DFT results

We ran r²SCAN on LiY3Ga2 (space group P4/mmm) and found that its shear modulus G is 29 GPa and its elastic modulus (E) is 73 GPa.
We ran r2SCAN+rVV10 on NiTiTe<sub>2</sub> (space group Cmce) and found that its shear modulus G is 16 GPa and its elastic modulus (E) is 42 GPa.
When RbLaS4 (space group P4/nbm) is calculated with r2SCAN+rVV10, the shear modulus G is 22 GPa and the elastic modulus (E) is 56 GPa.
We ran r²SCAN on CuSi2Sb3 (space group Cc) and found that its shear modulus G is 36 GPa and its elastic modulus (E) is 90 GPa.
We ran r²SCAN on Ba3CaSn2O6 (space group P-3m1) and found that its shear modulus G is 36 GPa and its elastic modulus (E) is 92 GPa.
When NbNiP (space group Pnma) is calculated with r²SCAN, the shear modulus G is 105 GPa and the elastic modulus (E) is 274 GPa.
When Li7TaO6 (space group P1) is calculated with r²SCAN, the shear modulus G is 65 GPa and the elastic modulus (E) is 160 GPa.
When ZrTiW<sub>4</sub> (space group F-43m) is calculated with r²SCAN, the shear modulus G is 94 GPa and the elastic modulus (E) is 248 GPa.
We ran r²SCAN on Mg<sub>8</sub>In (space group I4/mmm) and found that its shear modulus G is 24 GPa and its elastic modulus (E) is 60 GPa.
When Ba<sub>7</sub>AlTa<sub>16</sub>O<sub>48</sub> (space group P1) is calculated with GGA-PBEsol, the shear modulus G is 33 GPa and the elastic modulus (E) is 87 GPa.
We ran r²SCAN on Ta<sub>3</sub>O<sub>6</sub>N (space group Cm) and found that its shear modulus G is 83 GPa and its elastic modulus (E) is 220 GPa.
We ran r²SCAN on Sc<sub>2</sub>TiN<sub>3</sub> (space group I4/mmm) and found that its shear modulus G is 184 GPa and its elastic modulus (E) is 437 GPa.